First-principles data

We ran LDA on Na₃TeF (Pm-3m) and found that its mean atomic volume is 19.0 Å^3/atom.
We ran r2SCAN on Cd₃Zn₃S₅Se (P1) and found that its lattice constant a is 3.994 Å, its b-axis lattice constant is 6.648 Å and its lattice parameter c is 10.57 Å.
We ran LDA on the (10-10) surface of Fe2Co3Ge (P-3m1) (13.8 Å film) and found that its density of states within about 0.2 eV of the Fermi energy is 1.020 states/eV per atom, its spin polarisation of the electronic states near the Fermi level is -48.37 % and its maximum atom-resolved spin moment is 2.716 μ_B.
We ran rev-vdW-DF2 on the (100) surface of In4GaN5 (Imm2) (6.9 Å film) (remark: doubtful: it includes the strain energy of another functional's geometry) and found that its surface formation energy is 1.55 J m⁻².